Ru(MeCp)2 adsorbed on Ru(0001) precovered with 7.5 NH per nm², 1.59 nm² cell by rev-vdW-DF2 (remark: this method missed its lab check on clean surfaces; the layer has a lower arrangement that the search missed) → adsorption energy E_ads (negative = bound) -0.92 eV
Mo(N(CH3)2)4 adsorbed on Mo(110) precovered with 14.3 Zn per nm², 1.75 nm² cell by optB88-vdW//rev-vdW-DF2 (remark: the same calculation in rev-vdW-DF2 missed its lab check on clean surfaces) → adsorption energy E_ads (negative = bound) -1.14 eV